First-principles data

[r²SCAN] cubic zinc(II) selenide, Rh_Zn: distance from the Rh atom to its nearest neighbour, Se (charge +2) = 2.41 Å, displacement of the Rh atom from the lattice site (charge +2) = 0.00 Å, distance from the Rh atom to its nearest neighbour, Se (charge +1) = 2.44 Å, displacement of the Rh atom from the lattice site (charge +1) = 0.04 Å, distance from the Rh atom to its nearest neighbour, Se (charge 0) = 2.51 Å, displacement of the Rh atom from the lattice site (charge 0) = 0.04 Å